HSE06 + SOC run on AlAsSb (93.75% Sb)/InAs interface (substrate: GaSb(001)) finished: CBM of InAs relative to AlAs0.0625Sb0.9375 = -1.40 eV, VBM of AlAs0.0625Sb0.9375 relative to InAs = 0.164 eV, computed Eg(AlAs0.0625Sb0.9375) = 1.50 eV, computed Eg(InAs) = 0.263 eV
a dielectric-dependent hybrid + SOC run on β-Al0.75In0.25GaO3/β-Al0.5In0.5GaO3 interface (substrate: β-Al0.75In0.25GaO3(010)) finished: CBM of β-Al0.5In0.5GaO3 relative to β-Al0.75In0.25GaO3 = -0.636 eV, computed Eg(β-Al0.75In0.25GaO3) = 5.55 eV, computed Eg(β-Al0.5In0.5GaO3) = 4.70 eV
HSE06 + SOC run on Al0.875Ga0.125As0.25P0.6875Sb0.0625/AlPSb (6.25% Sb) interface (substrate: AlAs0.4375P0.5625(001)) finished: CBM of AlP0.9375Sb0.0625 relative to Al0.875Ga0.125As0.25P0.6875Sb0.0625 = -0.176 eV, VBM of Al0.875Ga0.125As0.25P0.6875Sb0.0625 relative to AlP0.9375Sb0.0625 = 0.111 eV, computed Eg(Al0.875Ga0.125As0.25P0.6875Sb0.0625) = 1.89 eV, computed Eg(AlP0.9375Sb0.0625) = 1.83 eV
a dielectric-dependent hybrid + SOC run on LaAl0.5Y0.5O3/Ba0.5Ca0.5Zr0.25Hf0.75O3 on SrZr0.75Sn0.25O3(001) (remark: this method failed a lab check: barrier for electrons) finished: CBM of Ba0.5Ca0.5Zr0.25Hf0.75O3 relative to LaAl0.5Y0.5O3 = -1.27 eV
HSE06 + SOC run on SiGe (75% Ge)/SiGe (40.625% Ge) interface (substrate: Si0.71875Ge0.28125(001)) finished: CBM of Si0.59375Ge0.40625 relative to Si0.25Ge0.75 = -0.135 eV, VBM of Si0.25Ge0.75 relative to Si0.59375Ge0.40625 = 0.358 eV, computed Eg(Si0.25Ge0.75) = 0.744 eV, computed Eg(Si0.59375Ge0.40625) = 0.967 eV
a dielectric-dependent hybrid + SOC run on β-(In0.125Ga0.875)2O3/β-Al0.5In0.25Ga1.25O3 interface (substrate: β-Al0.5In0.5GaO3(001)) finished: CBM of β-Al0.5In0.25Ga1.25O3 relative to β-(In0.125Ga0.875)2O3 = 0.324 eV, computed Eg(β-(In0.125Ga0.875)2O3) = 4.66 eV, computed Eg(β-Al0.5In0.25Ga1.25O3) = 4.90 eV
HSE06 + SOC run on ZnCdSe (37.5% Zn)/Zn0.375Cd0.3125Mg0.3125S0.375Se0.625 interface (substrate: InP(001)) finished: CBM of Zn0.375Cd0.3125Mg0.3125S0.375Se0.625 relative to Zn0.375Cd0.625Se = 0.453 eV, VBM of Zn0.375Cd0.625Se relative to Zn0.375Cd0.3125Mg0.3125S0.375Se0.625 = 0.354 eV, computed Eg(Zn0.375Cd0.625Se) = 1.62 eV, computed Eg(Zn0.375Cd0.3125Mg0.3125S0.375Se0.625) = 2.43 eV
HSE06 + SOC run on GaP/AlAs0.5P0.5 on AlP(001) finished: CBM of AlAs0.5P0.5 relative to GaP = -0.490 eV, VBM of GaP relative to AlAs0.5P0.5 = 0.241 eV, computed Eg(GaP) = 2.15 eV, computed Eg(AlAs0.5P0.5) = 1.90 eV
HSE06 + SOC run on InGaSb (25% In)/AlGaSb (56.25% Al) interface (substrate: In0.25Ga0.75Sb(001)) finished: CBM of Al0.5625Ga0.4375Sb relative to In0.25Ga0.75Sb = 0.581 eV, VBM of In0.25Ga0.75Sb relative to Al0.5625Ga0.4375Sb = 0.238 eV, computed Eg(In0.25Ga0.75Sb) = 0.320 eV, computed Eg(Al0.5625Ga0.4375Sb) = 1.14 eV
HSE06 + SOC run on In0.25Al0.75As/In0.125Al0.875As on InP(001) finished: CBM of In0.125Al0.875As relative to In0.25Al0.75As = -0.0921 eV, VBM of In0.25Al0.75As relative to In0.125Al0.875As = 0.0179 eV, computed Eg(In0.25Al0.75As) = 1.75 eV, computed Eg(In0.125Al0.875As) = 1.68 eV
HSE06 + SOC run on SiSn (9.375% Sn)/Si interface (substrate: Si(001)) finished: CBM of Si relative to Si0.90625Sn0.09375 = 0.0290 eV, VBM of Si0.90625Sn0.09375 relative to Si = 0.401 eV, computed Eg(Si0.90625Sn0.09375) = 0.693 eV, computed Eg(Si) = 1.12 eV
HSE06 + SOC run on AlGaSb (25% Al)/AlGaSb (68.75% Al) interface (substrate: InAs(001)) finished: CBM of Al0.6875Ga0.3125Sb relative to Al0.25Ga0.75Sb = 0.206 eV, VBM of Al0.25Ga0.75Sb relative to Al0.6875Ga0.3125Sb = 0.194 eV, computed Eg(Al0.25Ga0.75Sb) = 0.898 eV, computed Eg(Al0.6875Ga0.3125Sb) = 1.30 eV
a dielectric-dependent hybrid + SOC run on β-Al0.25In0.25Ga1.5O3/β-Al0.25In0.5Ga1.25O3 interface (substrate: β-Al0.25In0.5Ga1.25O3(010)) finished: CBM of β-Al0.25In0.5Ga1.25O3 relative to β-Al0.25In0.25Ga1.5O3 = -0.186 eV, computed Eg(β-Al0.25In0.25Ga1.5O3) = 4.81 eV, computed Eg(β-Al0.25In0.5Ga1.25O3) = 4.54 eV
HSE06 + SOC run on In0.4375Al0.5625As0.625P0.375/AlGaAs (68.75% Al) interface (substrate: In0.1875Al0.8125As(001)) finished: CBM of Al0.6875Ga0.3125As relative to In0.4375Al0.5625As0.625P0.375 = -0.0459 eV, VBM of In0.4375Al0.5625As0.625P0.375 relative to Al0.6875Ga0.3125As = -0.114 eV, computed Eg(In0.4375Al0.5625As0.625P0.375) = 1.99 eV, computed Eg(Al0.6875Ga0.3125As) = 1.83 eV
HSE06 + SOC run on CdSe/Zn0.375Cd0.5625Mg0.0625Se interface (substrate: Zn0.125Cd0.875Se(001)) finished: CBM of Zn0.375Cd0.5625Mg0.0625Se relative to CdSe = 0.270 eV, VBM of CdSe relative to Zn0.375Cd0.5625Mg0.0625Se = 0.00219 eV, computed Eg(CdSe) = 1.37 eV, computed Eg(Zn0.375Cd0.5625Mg0.0625Se) = 1.65 eV
a dielectric-dependent hybrid + SOC run on SrZr0.75Sn0.25O3/BaZrO3 on SrZr0.75Sn0.25O3(001) (remark: this method failed a lab check: barrier for electrons) finished: CBM of BaZrO3 relative to SrZr0.75Sn0.25O3 = -0.782 eV
HSE06 + SOC run on InAlSb (12.5% In)/GaSb interface (substrate: GaSb(110)) finished: CBM of GaSb relative to In0.125Al0.875Sb = -0.350 eV, VBM of In0.125Al0.875Sb relative to GaSb = -0.300 eV, computed Eg(In0.125Al0.875Sb) = 1.24 eV, computed Eg(GaSb) = 0.593 eV
HSE06 + SOC run on CdSSe (75% Se)/CdS interface (substrate: CdS(001)) finished: CBM of CdS relative to CdS0.25Se0.75 = 0.112 eV, VBM of CdS0.25Se0.75 relative to CdS = 0.542 eV, computed Eg(CdS0.25Se0.75) = 1.45 eV, computed Eg(CdS) = 2.11 eV
HSE06 + SOC run on Si0.6875Ge0.1875Sn0.125/SiGe (75% Ge) interface (substrate: Si0.25Ge0.75(001)) finished: CBM of Si0.25Ge0.75 relative to Si0.6875Ge0.1875Sn0.125 = 0.250 eV, VBM of Si0.6875Ge0.1875Sn0.125 relative to Si0.25Ge0.75 = -0.141 eV, computed Eg(Si0.6875Ge0.1875Sn0.125) = 0.815 eV, computed Eg(Si0.25Ge0.75) = 0.925 eV
a dielectric-dependent hybrid + SOC run on SrZrO3/PbHfO3 interface (substrate: SrZrO3(001)) (remark: this method failed a lab check: barrier for electrons) finished: CBM of PbHfO3 relative to SrZrO3 = -1.14 eV
a dielectric-dependent hybrid + SOC run on KNbO3/NaTaO3 interface (substrate: SrTiO3(001)) (remark: this method failed a lab check: barrier for electrons) finished: CBM of NaTaO3 relative to KNbO3 = 1.13 eV
a dielectric-dependent hybrid + SOC run on Ba0.5Pb0.5SnO3/NaTaO3 interface (substrate: KTa0.75Nb0.25O3(001)) (remark: this method failed a lab check: barrier for electrons) finished: CBM of NaTaO3 relative to Ba0.5Pb0.5SnO3 = 0.606 eV
HSE06 + SOC run on MgSe/CdSe interface (substrate: MgSe(001)) finished: CBM of CdSe relative to MgSe = -1.30 eV, VBM of MgSe relative to CdSe = -0.901 eV, computed Eg(MgSe) = 3.52 eV, computed Eg(CdSe) = 1.33 eV
HSE06 + SOC run on InGaAs (25% In)/ZnSSe (93.75% Se) interface (substrate: In0.25Ga0.75As(110)) (remark: this method failed a lab check: barrier for electrons) finished: CBM of ZnS0.0625Se0.9375 relative to In0.25Ga0.75As = 0.287 eV
HSE06 + SOC run on InAlN (25% In)/InAlN (12.5% In) interface (substrate: GaN(0001)) finished: CBM of In0.125Al0.875N relative to In0.25Al0.75N = 0.570 eV, computed Eg(In0.25Al0.75N) = 3.57 eV, computed Eg(In0.125Al0.875N) = 4.34 eV
HSE06 + SOC run on GaSb/InAlAs (81.25% In) interface (substrate: GaSb(001)) finished: CBM of In0.8125Al0.1875As relative to GaSb = -0.659 eV, VBM of GaSb relative to In0.8125Al0.1875As = 0.618 eV, computed Eg(GaSb) = 0.589 eV, computed Eg(In0.8125Al0.1875As) = 0.548 eV
HSE06 + SOC run on ZnTe/MgTe on MgSe0.3125Te0.6875(001) finished: CBM of MgTe relative to ZnTe = 0.461 eV, VBM of ZnTe relative to MgTe = 0.829 eV, computed Eg(ZnTe) = 1.73 eV, computed Eg(MgTe) = 3.02 eV
HSE06 + SOC run on GaP/In0.0625Al0.9375As0.0625P0.9375 interface (substrate: In0.0625Al0.9375P(001)) finished: CBM of In0.0625Al0.9375As0.0625P0.9375 relative to GaP = -0.418 eV, VBM of GaP relative to In0.0625Al0.9375As0.0625P0.9375 = 0.542 eV, computed Eg(GaP) = 2.07 eV, computed Eg(In0.0625Al0.9375As0.0625P0.9375) = 2.20 eV
HSE06 + SOC run on InGaP (31.25% In)/GaPSb (50% Sb) interface (substrate: GaAs(001)) finished: CBM of GaP0.5Sb0.5 relative to In0.3125Ga0.6875P = 0.0837 eV, VBM of In0.3125Ga0.6875P relative to GaP0.5Sb0.5 = -0.792 eV, computed Eg(In0.3125Ga0.6875P) = 1.96 eV, computed Eg(GaP0.5Sb0.5) = 1.25 eV
HSE06 + SOC run on Zn0.125Cd0.875Te/Cd0.4375Mg0.5625Se0.625Te0.375 on Zn0.25Cd0.75Te(001) finished: CBM of Cd0.4375Mg0.5625Se0.625Te0.375 relative to Zn0.125Cd0.875Te = 0.0589 eV, VBM of Zn0.125Cd0.875Te relative to Cd0.4375Mg0.5625Se0.625Te0.375 = 0.570 eV, computed Eg(Zn0.125Cd0.875Te) = 1.30 eV, computed Eg(Cd0.4375Mg0.5625Se0.625Te0.375) = 1.93 eV
a dielectric-dependent hybrid + SOC run on KTa0.25Sb0.75O3/KTa0.75Sb0.25O3 interface (substrate: KTa0.75Sb0.25O3(001)) (remark: this method failed a lab check: barrier for electrons) finished: CBM of KTa0.75Sb0.25O3 relative to KTa0.25Sb0.75O3 = 1.20 eV
HSE06 + SOC run on Al0.75Ga0.25As0.75Sb0.25/AlGaAs (25% Al) interface (substrate: AlAs(001)) finished: CBM of Al0.25Ga0.75As relative to Al0.75Ga0.25As0.75Sb0.25 = -0.0282 eV, VBM of Al0.75Ga0.25As0.75Sb0.25 relative to Al0.25Ga0.75As = 0.164 eV, computed Eg(Al0.75Ga0.25As0.75Sb0.25) = 1.46 eV, computed Eg(Al0.25Ga0.75As) = 1.60 eV